* Mn2FeNi9 (Cmmm), +1% biaxial strain in the (001) plane: MACE-MPA-0 (machine-learned potential) volume 11 Å³ per atom
* ScTaGa<sub>2</sub> (Pmn2<sub>1</sub>, #31), keeping the ScTaSn<sub>2</sub> lattice: DFT (PBEsol) mean distance to the nearest neighbour 2.778 Å, mean distance from the Ga site to its 9 nearest neighbours 2.905 Å
* zincblende aluminium phosphide (F-43m, #216), shear strain of +1.5% between the [110] and [001] directions: DFT (PBEsol) hole mass (harmonic mean over directions) 0.344 m_e, energy relative to the unstrained cell 0.850 meV/atom, shear stress 0.888 GPa
* CsReN<sub>2</sub>F<sub>2</sub> (C2/c, #15), +2% strain applied along the [100] axis: PBE0@PBE theoretical band gap 2.7 eV
* C (carbon) (Fd-3m, #227), under uniaxial strain of -3% in the [001] direction, other dimensions fixed: LCBOP (force field) (remark: without LO-TO splitting) top optical phonon 1271 cm⁻¹ [measured: unstrained C (diamond, Fd-3m): highest zone-centre phonon = 1332 cm⁻¹ (single crystal, Raman)]
* K<sub>5</sub>AgS<sub>3</sub> (P-62m, #189): MACE-MPA-0 (machine-learned potential) volume 33 Å³ per atom
* BaSrRu<sub>2</sub>O<sub>6</sub> (Amm2, #38): DFT (PBE) lattice constant a 7.540 Å, lattice constant b 3.282 Å, lattice constant c 10.50 Å, density 6.684 g/cm³, mean distance to the nearest neighbour 2.133 Å, shortest distance from O to its first shell of neighbours 1.955 Å
* GeSi<sub>7</sub> (R3m, #160): GFN1-xTB (tight binding) volume 22 Å³ per atom